Computed values

Calculations on intermetallic ScNiPdAu (I-4m2, #119) with DFT-r2SCAN yield a nearest neighbours (Ni–Au) of 2.77 Å, a nearest neighbours (Sc–Ni) of 2.77 Å and a nearest neighbours (Sc–Pd) of 2.77 Å.
Calculations on NaRuBr6 (P42/m) with r²SCAN+rVV10 yield a nearest neighbours (Ru–Br) of 2.47 Å and a nearest neighbours (Na–Br) of 2.89 Å.
With DFT-r2SCAN, we obtain for the tin vanadium oxide SnV2O6 (P-31m, #162) a nearest neighbours (V–O) of 1.92 Å and a nearest neighbours (Sn–O) of 2.07 Å.
With DFT-r2SCAN, we obtain for the barium yttrium fluoride BaYF5 (P-1, #2) a nearest neighbours (Y–F) of 2.16 Å and a nearest neighbours (Ba–F) of 2.48 Å.
Calculations on Bi6FeP2O14F2 (C2/c, #15) with r²SCAN+U yield a nearest neighbours (P–O) of 1.51 Å, a nearest neighbours (P–F) of 1.60 Å, a nearest neighbours (Fe–O) of 1.94 Å and a nearest neighbours (Bi–O) of 2.15 Å.
With r²SCAN+rVV10, we obtain for the cesium lanthanum protactinium selenide Cs2La2PaSe6 (C2/m, #12) a nearest neighbours (Pa–Se) of 2.87 Å, a nearest neighbours (La–Se) of 3.01 Å and a nearest neighbours (Cs–Se) of 3.62 Å.
With DFT-r2SCAN, we obtain for intermetallic Zr3Pt3Zn2Al (Amm2, #38) a nearest neighbours (Pt–Al) of 2.50 Å, a nearest neighbours (Pt–Zn) of 2.63 Å and a nearest neighbours (Zr–Pt) of 2.80 Å.
With r²SCAN+rVV10, we obtain for SrYbAsI (R3m, #160) a nearest neighbours (Yb–As) of 2.89 Å, a nearest neighbours (Sr–As) of 3.05 Å and a nearest neighbours (Yb–I) of 3.33 Å.
Calculations on intermetallic SrAl2Sn2 (I4/mmm, #139) with DFT-r2SCAN yield a nearest neighbours (Al–Sn) of 2.79 Å and a nearest neighbours (Sr–Sn) of 3.57 Å.
Calculations on the zirconium manganese boride Zr2MnB2 (P4/mbm, #127) with DFT-r2SCAN yield a nearest neighbours (B–B) of 1.82 Å, a nearest neighbours (Mn–B) of 2.52 Å and a nearest neighbours (Zr–B) of 2.54 Å.
With r²SCAN+rVV10, we obtain for C8H6N2O3 (P21/c, #14) a nearest neighbours (H–O) of 0.97 Å, a nearest neighbours (H–N) of 1.03 Å, a nearest neighbours (C–H) of 1.08 Å, a nearest neighbours (C–O) of 1.24 Å, a nearest neighbours (C–N) of 1.29 Å and a nearest neighbours (C–C) of 1.38 Å.
Calculations on intermetallic TaMo5 (P4/mmm, #123) with DFT-r2SCAN yield a nearest neighbours (Mo–Mo) of 2.73 Å and a nearest neighbours (Ta–Mo) of 2.78 Å.
With r²SCAN+rVV10, we obtain for the scandium zirconium antimonide Sc2ZrSb3 (I4/mmm, #139) a nearest neighbours (Sc–Sb) of 2.92 Å and a nearest neighbours (Zr–Sb) of 2.92 Å.
Calculations on NaScIn2F6 (R3m) with DFT-r2SCAN yield a nearest neighbours (Sc–F) of 2.02 Å, a nearest neighbours (Na–F) of 2.26 Å and a nearest neighbours (In–F) of 2.55 Å.
With DFT-r2SCAN, we obtain for intermetallic Zr3AuZn2 (P4/mmm, #123) a nearest neighbours (Zr–Zn) of 2.87 Å and a nearest neighbours (Zr–Au) of 2.96 Å.
Calculations on NiFe2O4 (diiron nickel tetraoxide) (P4122, #91) with r²SCAN+U yield a nearest neighbours (Fe–O) of 1.88 Å and a nearest neighbours (Ni–O) of 2.05 Å.
With DFT-r2SCAN, we obtain for intermetallic Zr6MnAl2 (P-62m, #189) a nearest neighbours (Zr–Mn) of 2.69 Å and a nearest neighbours (Zr–Al) of 2.98 Å.
With DFT-r2SCAN, we obtain for the uranium rhenium boride UReB3 (P63/mmc, #194) a nearest neighbours (B–B) of 1.73 Å, a nearest neighbours (Re–B) of 2.31 Å and a nearest neighbours (U–B) of 2.58 Å.
Calculations on the magnesium rhodium tin silicide Mg2Rh5SnSi2 (P4/mbm, #127) with DFT-r2SCAN yield a nearest neighbours (Rh–Si) of 2.34 Å, a nearest neighbours (Rh–Sn) of 2.71 Å and a nearest neighbours (Mg–Si) of 2.72 Å.
With DFT-r2SCAN, we obtain for intermetallic Y3ScRh (C2/m, #12) a nearest neighbours (Sc–Rh) of 2.48 Å and a nearest neighbours (Y–Rh) of 2.66 Å.
With DFT-r2SCAN, we obtain for intermetallic La3CoPt (P21/c, #14) a nearest neighbours (La–Co) of 2.40 Å, a nearest neighbours (Co–Pt) of 2.86 Å and a nearest neighbours (La–Pt) of 2.92 Å.
With DFT-r2SCAN, we obtain for intermetallic Ti4Rh5In (P4/mmm, #123) a nearest neighbours (Ti–Rh) of 2.59 Å and a nearest neighbours (Rh–In) of 2.88 Å.
With r²SCAN+rVV10, we obtain for EuBi2 (Cmcm) a nearest neighbours (Bi–Bi) of 3.17 Å and a nearest neighbours (Eu–Bi) of 3.36 Å.
Calculations on the strontium lanthanum aluminum nitride SrLa2AlN (P4/mmm, #123) with r²SCAN+rVV10 yield a nearest neighbours (La–N) of 2.55 Å, a nearest neighbours (Sr–N) of 2.59 Å and a nearest neighbours (Sr–Al) of 3.60 Å.
Calculations on Nb2Fe3Ga (P63/mmc) with DFT-r2SCAN yield a nearest neighbours (Fe–Fe) of 2.36 Å, a nearest neighbours (Fe–Ga) of 2.49 Å and a nearest neighbours (Nb–Ga) of 2.86 Å.
With r²SCAN+rVV10, we obtain for Y4P2Te (R-3m, #166) a nearest neighbours (Y–P) of 2.77 Å and a nearest neighbours (Y–Te) of 3.10 Å.
Calculations on CoNiAs (P4/nmm) with DFT-r2SCAN yield a nearest neighbours (Co–As) of 2.26 Å and a nearest neighbours (Ni–As) of 2.36 Å.
Calculations on the cesium sodium uranium oxide Cs4NaU3O12 (Im-3m, #229) with DFT-r2SCAN yield a nearest neighbours (U–O) of 1.88 Å, a nearest neighbours (Na–O) of 2.57 Å and a nearest neighbours (Cs–O) of 3.15 Å.
With r²SCAN+rVV10, we obtain for Ga2SbSe4 (P4/nnc, #126) a nearest neighbours (Ga–Se) of 2.41 Å and a nearest neighbours (Sb–Se) of 2.90 Å.
Calculations on the lithium thallium aluminum fluoride LiTl2AlF6 (Fm-3m, #225) with DFT-r2SCAN yield a nearest neighbours (Al–F) of 1.84 Å, a nearest neighbours (Li–F) of 2.23 Å and a nearest neighbours (Tl–F) of 2.89 Å.
Calculations on the calcium iron chloride Ca3FeCl8 (C222, #21) with r²SCAN+U+rVV10 yield a nearest neighbours (Fe–Cl) of 2.46 Å and a nearest neighbours (Ca–Cl) of 2.71 Å.
Calculations on Pd7Ga2Sn (I4/mmm) with DFT-r2SCAN yield a nearest neighbours (Pd–Ga) of 2.51 Å, a nearest neighbours (Pd–Pd) of 2.81 Å and a nearest neighbours (Pd–Sn) of 2.81 Å.